We ran hybrid DFT (HSE06) on trigonal Sn3Pb3S2Se4 (space group P-3m1) and found that its theoretical bandgap energy is 0.2 eV.